{"formula": "ZrF4 + Si2H6 → ZrHF3 + SiH3SiH2F (gas-phase ligand exchange)", "xc": "ωB97X-D3(BJ)", "entropy of activation at 298 K and 1 bar (singlet pathway, from separated reactants) [J/(mol K)]": -154.9, "ZPE(TS) − ΣZPE(isolated reactants) for the singlet path [kJ mol⁻¹]": 6.9}
{"formula": "SiH2F adsorbed on the Mo(321) surface", "xc": "optB88-vdW//rev-vdW-DF2", "remark": "the same calculation in rev-vdW-DF2 missed its lab check", "ΔE_f (vs. HF(g), SiH4(g), H2(g)) [eV]": -3.57}
{"formula": "gold", "sg": "Fm-3m", "case": "migration of the hydrogen interstitial, tunneling neglected", "xc": "PBEsol + harmonic transition-state theory on rescaled r²SCAN geometries and vibrations", "remark": "the same calculation in r2SCAN missed its lab check on activation energies", "log10 of the diffusion coefficient in m²/s at 100 °C": -8.0, "log10 of the diffusion coefficient in m²/s at 400 °C": -7.5, "log10 of the diffusion coefficient in m²/s at 800 °C": -7.3, "Arrhenius activation energy E_a of diffusion at 400 °C [eV]": 0.07, "common logarithm of the diffusion frequency factor D₀ in m²/s at 400 °C": -7.0}
{"formula": "gas-phase reaction HfCp(OH)3 → HfCp(OH)2 + OH", "xc": "CCSD(T)//PBE0-D3(BJ)", "remark": "not checked against measurements", "bond strength as the dissociation enthalpy at T = 298 K [kJ mol⁻¹]": 517.6}
{"formula": "pristine Cu(111)", "case": "ordered monolayer of the sulfonic acid C18H38O3S (R-SO3H → RSO3* + ½ H2, R = octadecyl), 3.64 molecules/nm², 1 per cell", "xc": "rev-vdW-DF2", "remark": "this kind of calculation missed its lab check; such tilts were far too large", "tail-group tilt (from surface normal) [degrees]": 53}
{"formula": "cobalt aluminide", "sg": "Pm-3m", "experimental value": "a = 2.855 Å (CsCl type)", "xc": "DFT (r2SCAN)", "remark": "run without spin, though r2SCAN would give the crystal moments", "a [angstrom]": 2.822}
{"formula": "amorphous Ga2O3", "case": "O atom (bonded to 3 Ga at 1.80 to 2.02 Å), defect-free, quenched sample 3", "xc": "r²SCAN with semicore states", "remark": "such values missed their lab check; a learned potential made the glass", "¹⁷O quadrupolar coupling constant C_Q [MHz]": 5.13}
{"formula": "F⁻-induced Si–N bond scission in Si(NHSiH3)2(NH2)-NH2 (a cluster representing silicon nitride) in water", "case": "with 3 extra explicit water molecules and 1 M etchant, via an associative route", "xc": "LC-ωPBE-D3(BJ)/SMD//B3LYP-D4", "remark": "this method missed its lab check", "ΔG of the reactant complex vs. separated reactants (25 °C) [kJ mol⁻¹]": 27.1, "relative Gibbs energy of TS1 (Si-F formation, 25 °C, separated reactants taken as zero) [kJ mol⁻¹]": 60.2, "ΔG for forming the first intermediate, an adduct, from the separate reactants at 25 °C [kJ mol⁻¹]": 53.0, "ΔG of the second intermediate vs. separated reactants (adduct, 25 °C) [kJ mol⁻¹]": 38.7, "TS3 free energy vs. free reactants (Si-N bond rupture, 25 °C) [kJ mol⁻¹]": 69.4, "Gibbs energy ΔG of the post-reactive complex relative to the reactants at infinite separation (25 °C) [kJ mol⁻¹]": 8.1}
{"formula": "the gas-phase ion-pair formation e⁻ + Ni(CO)2(CNMe) → Ni(CO)(CNMe)⁻ + CO⁺ + e⁻", "case": "CNMe: methyl isocyanide", "xc": "r²SCAN-D4//ωB97X-D3(BJ)", "remark": "not checked against measurements; the double hybrid and the other functionals disagree", "thermochemical threshold E_th(0 K) [eV]": 14.95}
{"formula": "pair of neutral Ge and Cs atoms in vacuum", "case": "lowest potential curve found, separated-atom asymptote set to zero", "xc": "scalar-relativistic MP2", "remark": "not checked against measurements", "two-body interaction energy at 0.7 Å separation [eV]": 847.5, "two-body interaction energy at 0.8 Å separation [eV]": 514.3, "two-body interaction energy at 0.9 Å separation [eV]": 318.0, "two-body interaction energy at 1 Å separation [eV]": 204.2, "two-body interaction energy at 1.1 Å separation [eV]": 136.0, "two-body interaction energy at 1.2 Å separation [eV]": 92.83}
{"formula": "a-Al2O3-coated SnO(001)", "case": "Al atom (bonded to 6 O at 1.83 to 1.99 Å; 2.6 Å into the amorphous Al2O3 from the interface) in a stack", "xc": "HSE06 on HSE06+D3(BJ) geometries", "remark": "one small model of the interface", "ground-state IAO charge of Al [e]": 1.28}
{"formula": "indium gallium oxide (amorphous, 1 In per 1 Ga)", "case": "O atom (of a hydroxyl; neighbours Ga at 1.86 Å (which has 4 O), In at 2.14 Å (5 O); H at 1.038 Å; 1.04 Å from the defect) at interstitial H (charge +1; as a hydroxyl; nearest metals Ga at 2.4 Å, In at 2.7 Å, Ga at 2.8 Å, In at 2.9 Å and In at 3.1 Å)", "xc": "DFT (r2SCAN)", "remark": "such values missed their lab check; a learned potential made the glass; includes a lasting rearrangement of the glass", "¹⁷O quadrupolar coupling constant C_Q [MHz]": 6.00, "EFG asymmetry parameter η": 0.08}
{"formula": "HfSiO4", "sg": "I41/amd", "case": "N on O's site, charge +3, spin 1, about C1 symmetry, nucleus: Si with 4 O at 1.58 to 1.77 Å, 2.4 Å from the atom with the most spin", "xc": "r²SCAN on HSE06 geometries", "remark": "this charge is never the stable one; a lower, rearranged state exists", "spin density integrated over the atom's Voronoi cell [electrons]": 0.019}
{"formula": "a single C adatom on W(100)", "xc": "r²SCAN+rVV10", "remark": "not checked against measurements; the program warned about an electronic state; the slab's magnetism may be an artefact", "adatom adsorption energy E_ads (gas-phase atom as zero, negative if bound) [eV]": -9.200}
{"formula": "a-InGaZnO4", "case": "O atom (bonded to 1 In and 2 Zn; 3.79 Å from the defect) at interstitial H (charge +1; as a hydroxyl; nearest metals In at 2.5 Å, Ga at 2.5 Å, Zn at 2.5 Å, In at 2.5 Å and In at 3.0 Å)", "xc": "DFT (r2SCAN)", "remark": "not checked against measurements; a learned potential made the glass; without the cell's charged background, about 0.2 eV higher per unit of positive charge; with the core hole its sign may differ", "ΔE_B(O 1s, initial state) with respect to the pristine-film O average [eV]": -0.46, "initial-state O 1s core-level binding energy shift relative to the same atom in the defect-free structure [eV]": 0.30}
{"formula": "wurtzite Al0.67Sc0.33N with B on 8.33% of the cation sites", "case": "(0001) film at 0% biaxial strain, one quasi-random Al28Sc16B4N48 cell, single domain", "xc": "DFT (r2SCAN)", "remark": "not checked against measurements", "C11 [GPa]": 302, "C12 [GPa]": 149, "C13 [GPa]": 122, "C33 [GPa]": 197, "C44 [GPa]": 98}
{"formula": "cubic diamond (carbon)", "case": "Pt_C, q = +2, defect density 1×10²⁰ cm⁻³, without phonon-carrier scattering", "xc": "r²SCAN + T-matrix and Boltzmann transport", "remark": "this method missed its lab check on dopants that give free carriers", "κ_L (300 K, defect mass perturbation only) [W/m-K]": 491, "lattice thermal conductivity at 300 K with defect scattering from force-constant changes only [W/m-K]": 962}
{"formula": "reaction HCl* → Cl* + H* on Si-terminated tetragonal MoSi2(112) precovered with 3.2 Cl per nm²", "case": "cell cross-section 1.24 nm^2", "xc": "optB88-vdW//rev-vdW-DF2", "remark": "not checked against measurements", "Δ_rE for separately adsorbed species [eV]": -1.21}
{"formula": "the reaction SiH2F2* → SiH2F* + F* on Ni/Si-terminated NiSi(111)", "xc": "optB88-vdW//rev-vdW-DF2", "remark": "not checked against measurements", "Δ_rE for separately adsorbed species [eV]": -0.98}
{"formula": "disordered RuO2 on Ru(0001) with an OH density of 3.8 nm⁻² (ruthenium native-oxide model)", "case": "simulation cell cross-section 1.57 nm²", "xc": "r²SCAN+rVV10", "remark": "one patch of a glass that a learned potential made; the reference surface relaxed to a lower form", "electron work function [eV]": 5.55}
{"formula": "TlCu4S3", "sg": "P4/mmm", "case": "r2SCAN structure", "xc": "r²SCAN+SOC", "areal ballistic conductance for transport normal to the (001) plane [×10¹⁵ S/m²]": 0.132, "areal ballistic conductance for transport normal to the (100) plane [×10¹⁵ S/m²]": 0.329, "areal ballistic conductance for transport normal to the (110) plane [×10¹⁵ S/m²]": 0.294, "areal ballistic conductance for transport normal to the (101) plane [×10¹⁵ S/m²]": 0.309, "areal ballistic conductance for transport normal to the (111) plane [×10¹⁵ S/m²]": 0.286}
{"formula": "atomic H adsorbed on Rh(111) precovered with 4.0 N per nm²", "case": "1.01 nm² cell", "xc": "rev-vdW-DF2", "d_min(H–Rh), adsorbate H to surface Rh [angstrom]": 1.84}
{"formula": "Si in place of one Zr atom 4.6 Å below the Si-terminated ZrSi2(021) surface", "case": "axes c < a < b", "xc": "rev-vdW-DF2", "remark": "this method missed its lab check on pure metals; metastable, as a structure with a displaced host atom lies lower", "Si_Zr defect formation energy with chemical potentials from solid Si and solid Zr [eV]": 4.60}
{"formula": "amorphous Ti3Al", "case": "melt-quenched", "xc": "DFT (PBEsol)", "remark": "a learned potential made the glass", "volumetric mass density [g/cc]": 4.28, "volume change from the P63/mmc crystal with as many atoms (uncertain by 0.5 points or more) [%]": 2.4}
{"formula": "polar orthorhombic (Pca21) Hf0.5Zr0.5O2 with Pb on 3.12% of the cation sites and compensating vacancies on 1.56% of the O sites", "case": "stress-free, one quasi-random Zr16Hf15PbO63 cell, uniform polarization reversal through the tetragonal structure", "xc": "HSE06 on r²SCAN+rVV10 geometries", "remark": "not checked against measurements", "ferroelectric switching barrier [meV per formula unit]": 58.5}
{"formula": "system of two uncharged Rh atoms in free space", "case": "lowest potential curve found, separated-atom asymptote set to zero", "xc": "scalar-relativistic MP2", "remark": "not checked against measurements", "two-body interaction energy at 1 Å separation [eV]": 190.9, "two-body interaction energy at 1.1 Å separation [eV]": 114.7, "two-body interaction energy at 1.2 Å separation [eV]": 68.81, "two-body interaction energy at 1.3 Å separation [eV]": 40.51, "two-body interaction energy at 1.4 Å separation [eV]": 22.88}
{"formula": "a shorted capacitor of polar (Pca21) Hf0.5Zr0.5O2 (111) between Rh(111) electrodes", "case": "6 cation planes thick, ordered alloy, fcc Rh strained to fit the film, abrupt single-domain model, polarization counted from cubic fluorite, polarized from bottom to top, with one O vacancy just under cation plane 3 from the bottom (by its place in the cubic fluorite), on a site that is fourfold in the bulk, one per 45 Å², neutral cell", "xc": "PBEsol on r²SCAN+rVV10 geometries", "remark": "not checked against measurements", "uncorrected E_form per vacancy with μ set by O2 at 0 K [eV]": 5.98}
{"formula": "the gas-phase dissociative ionization e⁻ + AlH2(CF3) → AlH2⁺ + CF3 + 2 e⁻", "xc": "ωB97M-V//ωB97X-D3(BJ)", "remark": "not checked against measurements", "thermochemical threshold E_th(0 K) [eV]": 10.49}
{"formula": "ZrO2 in the tetragonal P42/nmc structure with Zn replacing 6.25% of the cations, charge-balanced by vacancies on 3.12% of the O sites", "case": "zero stress, one Zr30Zn2O62 special quasirandom structure (SQS)", "xc": "HSE06 on r²SCAN+rVV10 geometries", "remark": "not checked against measurements", "highest occupied electronic level measured from that of the polar Pca2_1 structure, with energies lined up at the anions [eV]": -0.19, "lowest unoccupied level relative to that of the polar Pca21 phase, aligned at the anions [eV]": 0.22}
{"formula": "β-Si3N4(0001) with a NH2 coverage of 6.0 nm⁻² and a NH coverage of 6.0 nm⁻²", "case": "etch step (*N)2(*NH)Si(NH2) + HF(g) → (*N)(*NH)SiF(NH2) + *NH (HF breaking the Si-N back bond (to *N)), 1.50 nm^2 surface supercell", "xc": "rev-vdW-DF2//r²SCAN+rVV10", "remark": "r2SCAN+rVV10 missed its lab check on barriers; a higher saddle may lie on the way", "forward activation barrier starting from the adsorbed reactant [eV]": 1.86, "energy of the transition state relative to the isolated reactants [eV]": 1.12}
{"formula": "the aqueous cleavage of the B-O bond of BF2-OSi(OH)3 (a cluster model of borosilicate glass) by water", "case": "3 further explicit waters, in pure water, associative path", "xc": "DLPNO-CCSD(T)/CBS//B3LYP-D4 plus ωB97M-V/SMD solvation", "remark": "this method missed its lab check", "ΔG‡ at 25 °C (maximum rise in G from the reactants or any prior minimum) [kJ mol⁻¹]": 42.6, "lg(k/s⁻¹) per bond from Eyring theory in pure H2O at 25 °C": 5.3}
{"formula": "S-substitutional Cl in freestanding ML 1T-SnS2", "xc": "r²SCAN+rVV10", "remark": "depends on the cell's size; a lower bound, as the guest's own compounds aren't counted; not checked against measurements", "E_form of the neutral defect, Sn-rich, Cl reference: Cl2 gas [eV]": -1.00, "E_form of the neutral defect, S-rich, Cl reference: Cl2 gas [eV]": -0.31}